1. MoP2 (C2/m): DFT-r2SCAN (remark: without LO-TO splitting) top optical phonon 467 cm-1
2. CdPbAs2 (P-4m2): DFT-HSE06 (remark: doubtful: it includes the strain energy of another functional's geometry) energy of formation -0.04 eV/atom
3. GaAlNP (Pmc21, orthorhombic), at 9 GPa: DFT-PBEsol calculated smallest direct gap 0.363 eV
4. BSi2As (I-42d): PET-OMAD-S (machine-learned potential) (remark: without LO-TO splitting) top optical phonon 754 cm-1